HSE06 predicts that N on O's site next to N on O's site in α-Al2O3 (R-3c) (charge -1, spin 1/2, about C1 symmetry, nucleus: Al with 5 O at 1.87 to 1.98 Å and 1 N at 1.88 Å, 1.88 Å from the atom with the most spin) (remark: the isotropic part lacks core polarization) has an isotropic component of the aluminum-27 hyperfine interaction of -17.7 MHz and a ²⁷Al anisotropic hyperfine constant b (A∥ = a + 2b) of 1.51 MHz.